DFT results

Calculations on a metal with a share of the trapped electrons at an O vacancy holding one H (charge -1; with two electrons trapped on metals) in a-Ga-Zn-O (cation ratio Ga:Zn = 1:5) with LAK on r2SCAN geometries (remark: such values missed their lab check; a learned potential made the glass; some sites may ionize in a larger cell; most sites are probably less stable than at charge +1) yield a mean absolute ⁷¹Ga quadrupolar coupling constant C_Q over 14 sites where that atom is Ga of 24.2 MHz, a minimum magnitude of C_Q(⁷¹Ga) over 14 such Ga sites of 12.9 MHz, a ⁷¹Ga QCC magnitude (C_Q), max. of 14 sites where the metal is Ga of 36.4 MHz and a 1σ variability of the ⁷¹Ga QCC magnitude (C_Q) among 14 Ga sites of 6.1 MHz.
Calculations on the nearest metal to an H on metal at an O vacancy holding two H (charge 0) in a-In-Ga-O (cation ratio In:Ga = 1:1) with HSE06 on r2SCAN geometries (remark: such values missed their lab check; a learned potential made the glass; some sites include a lasting rearrangement of the glass) yield a mean absolute ⁷¹Ga quadrupolar coupling constant C_Q over 9 sites where that atom is Ga of 20.2 MHz, a minimum magnitude of C_Q(⁷¹Ga) over 9 such Ga sites of 12.7 MHz, a ⁷¹Ga QCC magnitude (C_Q), max. of 9 sites where the metal is Ga of 31.9 MHz, a 1σ variability of the ⁷¹Ga QCC magnitude (C_Q) among 9 Ga sites of 5.6 MHz, a mean magnitude of the ⁷¹Ga quadrupole coupling constant C_Q over the 6 sites bonded to 3 O and 1 H of 19.3 MHz and a mean magnitude of the ⁷¹Ga quadrupole coupling constant C_Q over the 3 sites bonded to 4 O and 1 H of 22.0 MHz.
Calculations on the metal atom (of those within 4 Å) whose 1s level changes most at interstitial H (charge +1) in amorphous In-Ga-Zn oxide (In:Ga:Zn = 1:1:2) with r²SCAN (remark: such values missed their lab check; a learned potential made the glass; some sites include a lasting rearrangement of the glass) yield a ⁷¹Ga QCC magnitude (C_Q), max. of 11 sites where the metal is Ga of 27.5 MHz and a 1σ variability of the ⁷¹Ga QCC magnitude (C_Q) among 11 Ga sites of 6.0 MHz.
Calculations on the nearest metal to an H on metal at an O vacancy holding one H (charge -1; with two electrons trapped on metals) in amorphous In-Ga-Zn-O (In:Ga:Zn = 1:3:6) with HSE06 on r2SCAN geometries (remark: such values missed their lab check; a learned potential made the glass; most sites may ionize in a larger cell; most sites are probably less stable than at charge +1) yield a mean absolute ⁷¹Ga quadrupolar coupling constant C_Q over 11 sites where that atom is Ga of 21.7 MHz, a minimum magnitude of C_Q(⁷¹Ga) over 11 such Ga sites of 11.0 MHz, a ⁷¹Ga QCC magnitude (C_Q), max. of 11 sites where the metal is Ga of 30.0 MHz and a 1σ variability of the ⁷¹Ga QCC magnitude (C_Q) among 11 Ga sites of 6.6 MHz.
Calculations on the nearest metal to an H on metal at an O vacancy holding one H (charge +1) in amorphous In-Ga-Zn oxide (In:Ga:Zn = 1:1:4) with r²SCAN (remark: such values missed their lab check; a learned potential made the glass; some sites include a lasting rearrangement of the glass) yield a ⁷¹Ga QCC magnitude (C_Q), max. of 8 sites where the metal is Ga of 30.9 MHz and a 1σ variability of the ⁷¹Ga QCC magnitude (C_Q) among 8 Ga sites of 9.4 MHz.
With r²SCAN, we obtain for the nearest metal to an H on metal at an O vacancy holding one H (charge +1) in a-Ga-Zn-O (cation ratio Ga:Zn = 1:2) (remark: such values missed their lab check; a learned potential made the glass; some sites include a lasting rearrangement of the glass) a ⁷¹Ga QCC magnitude (C_Q), max. of 16 sites where the metal is Ga of 35.1 MHz, a 1σ variability of the ⁷¹Ga QCC magnitude (C_Q) among 16 Ga sites of 7.6 MHz, a mean magnitude of the ⁷¹Ga quadrupole coupling constant C_Q over the 13 sites bonded to 3 O and 1 H of 16.9 MHz and a mean magnitude of the ⁷¹Ga quadrupole coupling constant C_Q over the 3 sites bonded to 4 O and 1 H of 18.0 MHz.
Calculations on a metal with a share of the trapped electrons at an O vacancy holding one H (charge -1; with two electrons trapped on metals) in amorphous In-Ga-Zn-O (In:Ga:Zn = 3:1:1) with r²SCAN (remark: such values missed their lab check; a learned potential made the glass; most sites may ionize in a larger cell; some sites aren't minima in HSE06; some sites include a lasting rearrangement of the glass; most sites are probably less stable than at charge +1) yield a mean absolute ⁷¹Ga quadrupolar coupling constant C_Q over 14 sites where that atom is Ga of 18.8 MHz, a minimum magnitude of C_Q(⁷¹Ga) over 14 such Ga sites of 10.1 MHz, a ⁷¹Ga QCC magnitude (C_Q), max. of 14 sites where the metal is Ga of 35.6 MHz and a 1σ variability of the ⁷¹Ga QCC magnitude (C_Q) among 14 Ga sites of 6.9 MHz.